| Compound | Space group | Method | Remark | Result |
|---|---|---|---|---|
| BaIr2Pd | R3m, rhombohedral | MACE-MPA-0 (machine-learned potential) | - | shear modulus (Hill average) 29.67 GPa; Young's modulus (Hill average) 78.73 GPa; elastic constant C11 178.7 GPa; elastic constant C12 77.67 GPa; elastic constant C13 33.06 GPa; elastic constant C33 92.04 GPa |
| In3Ga2AlN6 | P3m1, trigonal | GFN1-xTB (tight binding) | - | shear modulus (Hill average) 35.69 GPa; Young's modulus (Hill average) 94.12 GPa; elastic constant C11 134.3 GPa; elastic constant C12 59.81 GPa; elastic constant C13 57.14 GPa; elastic constant C33 164.9 GPa |
| LiBa2RuO6 | Fm-3m | MACE-MPA-0 (machine-learned potential) | - | shear modulus (Hill average) 39.31 GPa; Young's modulus (Hill average) 102.3 GPa; elastic constant C11 118.0 GPa; elastic constant C12 70.11 GPa; elastic constant C44 54.80 GPa; Poisson's ratio (Hill average) 0.302 |
| Pb5Te3SSe | Cm | SevenNet-0 (machine-learned potential) | - | shear modulus (Hill average) 19.78 GPa; Young's modulus (Hill average) 51.03 GPa; Poisson's ratio (Hill average) 0.290; longitudinal speed of sound in a polycrystal 2.930 km/s; transverse speed of sound in a polycrystal 1.593 km/s; elastic Debye temperature 165.6 K |
| Cd3Hg3S2Se4 | P3m1, trigonal | GGA-PBEsol | - | shear modulus (Hill average) 14.64 GPa; Young's modulus (Hill average) 40.27 GPa; elastic constant C11 74.30 GPa; elastic constant C12 46.85 GPa; elastic constant C13 39.10 GPa; elastic constant C33 85.53 GPa |
| Ta3NbMo2 | P4/mmm | MACE-MPA-0 (machine-learned potential) | - | shear modulus (Hill average) 57.56 GPa; Young's modulus (Hill average) 159.6 GPa; elastic constant C11 387.9 GPa; elastic constant C12 163.6 GPa; elastic constant C13 155.9 GPa; elastic constant C33 375.4 GPa |
| GaAl3As3Sb | R3m, rhombohedral | GFN1-xTB (tight binding) | - | shear modulus (Hill average) 24.74 GPa; Young's modulus (Hill average) 63.85 GPa; elastic constant C11 92.73 GPa; elastic constant C12 39.01 GPa; elastic constant C13 29.62 GPa; elastic constant C33 78.17 GPa |
| Y2Ag2Se3S | Cm | PET-OMAD-S (machine-learned potential) | - | shear modulus (Hill average) 18.99 GPa; Young's modulus (Hill average) 50.27 GPa; highest zone-centre vibration of the computed cell 267.4 cm⁻¹; energy of mixing from YAgS2 and YAgSe2 in the C2/m structure 4.056 meV/atom; Poisson's ratio (Hill average) 0.323; longitudinal speed of sound in a polycrystal 3.577 km/s |
| CaRuNiGa2 | I-4m2, tetragonal | SevenNet-l3i5 (machine-learned potential) | - | shear modulus (Hill average) 21.90 GPa; Young's modulus (Hill average) 60.52 GPa; elastic constant C11 112.5 GPa; elastic constant C12 62.50 GPa; elastic constant C13 76.05 GPa; elastic constant C33 115.2 GPa |
| KAlSe2 | I4/mcm, tetragonal | PET-OMAD-S (machine-learned potential) | - | shear modulus (Hill average) 17.01 GPa; Young's modulus (Hill average) 42.01 GPa; elastic constant C11 45.32 GPa; elastic constant C12 13.63 GPa; elastic constant C13 9.53 GPa; elastic constant C33 89.43 GPa |
| La2CoAg3Si4 | C222 | SevenNet-0 (machine-learned potential) | not the ground state | shear modulus (Hill average) 33.32 GPa; Young's modulus (Hill average) 89.70 GPa; highest zone-centre vibration of the computed cell 376.2 cm⁻¹; energy of mixing from LaAg2Si2 and LaCo2Si2 in the I4/mmm structure 48.35 meV/atom; Poisson's ratio (Hill average) 0.346; longitudinal speed of sound in a polycrystal 4.591 km/s |
| Zn8SeTe7 | P-42m, tetragonal | Stillinger-Weber (force field) | - | shear modulus (Hill average) 22.45 GPa; Young's modulus (Hill average) 59.56 GPa; elastic constant C11 81.09 GPa; elastic constant C12 44.42 GPa; elastic constant C13 45.35 GPa; elastic constant C33 81.58 GPa |